DFT results

formula & case & theory & remark & result \\
\hline
CH$_3$CH$_2$C(O)CHCHCHCH + O → CH$_3$CH$_2$C(O)CCHCHCH + OH reaction with all species adsorbed on Co(0001) & - & r2SCAN+rVV10//rev-vdW-DF2 & not checked against measurements & energy change of the surface reaction, each species adsorbed on its own -0.06 eV \\
Si-Si scission by F⁻(aq) (Si model cluster: SiH$_2$(OH)-SiH$_2$SiH$_3$) & associative attack at 1 molar etchant, with 3 more water molecules included explicitly & r2SCAN-D4/SMD//B3LYP-D4 & this method missed its lab check; the change with temperature is unreliable & log10(k$_{Eyring}$/s⁻¹) per bond at 80 °C with 1 mol/L etchant 4.5 \\
gas-phase dissociation HfCp2H2 → HfCp2H + H & - & B2GP-PLYP-D3(BJ)//ωB97X-D3(BJ) & not checked against measurements & bond dissociation energy at 0 K 3.10 eV \\
SiGe (F-43m) with Bi replacing 3.7% of the Ge atoms (8.7×10²⁰ cm⁻³) & ordered alloy supercell, periodic charge-neutral doping, pristine r2SCAN lattice constants, SOC not included & LAK on r2SCAN geometries & the same calculation in HSE06 missed its lab check & calculated band gap change of the undoped host at the same electron concentration in a jellium background -0.004 eV; optical effective mass of the undoped host with the same number of electrons added in a jellium background 0.385 m₀; bare free-carrier plasmon energy of the impurity-free host with the same number of added electrons in jellium 1.76 eV \\